GeBiSbS4, 2D slab by DFT (PBEsol) -> electron affinity 5.10 eV
bismuth(III) oxyiodide (BiOI), 2D slab, ε_biax = +0.75% in plane by DFT-LDA -> electron affinity 5.00 eV
SnInBiTe4, 2D slab by DFT-LDA (remark: doubtful) -> electron affinity 5.08 eV
HfZrTi2Se8, 2D slab, uniaxial strain of -0.5% in the sheet plane, transverse to the shortest primitive vector by hybrid DFT (HSE06) -> electron affinity 5.18 eV
GeSSe, 2D slab by DFT (PBEsol) (remark: doubtful) -> electron affinity 6.15 eV
lanthanum(III) iodide (LaI3), 2D slab by hybrid DFT (HSE06) -> electron affinity 3.51 eV
argentous fluoride (AgF), 2D slab by LAK -> electron affinity 4.81 eV
vanadium trichloride (VCl3), 2D slab, constrained to the TiCl3 lattice by r²SCAN+rVV10 -> electron affinity 6.23 eV